First-principles data

t-ZrO₂ (space group P42/nmc) co-doped with 3.12% Al and 3.12% Sc on cation sites plus 1.56% compensating V_O per O site, stress-free, one quasi-random Zr30AlScO63 cell by PBEsol (remark: the same calculation in r2SCAN+rVV10 missed its lab check) → average clamped static dielectric constant 47.5, lowest principal static dielectric constant at constant strain 21.6, intermediate principal component of the static permittivity tensor (clamped) 55.0, ε_max^S (static, largest principal value) 65.7
HO₂⁻-mediated Ge–H bond oxidation of the SiGe model cluster Ge(SiH₃)F₂–H in aqueous solution, 3 further explicit waters, etchant at 1 mol/L, multistep oxidation by ωB97M-V/C-PCM//B3LYP-D4 (remark: this method missed its lab check) → free energy of the pre-reaction complex with respect to the isolated reactants at 25 °C 1.2 kJ/mol, Gibbs energy of the addition intermediate at 25 °C measured from the isolated reactants -43.7 kJ/mol, Gibbs free energy of the product complex relative to the separated reactants at 25 °C -442.1 kJ/mol
Al substituting for one Co atom at a depth of 3.8 Å in Co/Si-terminated CoSi₂(110) by rev-vdW-DF2 → height h of Al above the top atoms of the bare surface -3.59 Å, distance of Al from the ideal lattice position 0.21 Å, distance between Al and the closest Si atom 2.52 Å, QTAIM charge of Al 1.59 e, maximal displacement magnitude among host atoms 0.42 Å
amorphous Ga2O3, O atom (bonded to 4 Ga; to 3 Ga without the defect; 3.98 Å from the defect) at an O vacancy (charge +2; the missing O was bonded to 3 Ga; nearest metals Ga at 2.0 Å, Ga at 2.1 Å, Ga at 2.7 Å, Ga at 3.0 Å and Ga at 3.0 Å) by r2SCAN (remark: such values missed their lab check; a learned potential made the glass) → ¹⁷O quadrupolar coupling constant C_Q 3.29 MHz, electric-field-gradient (EFG) asymmetry η 0.49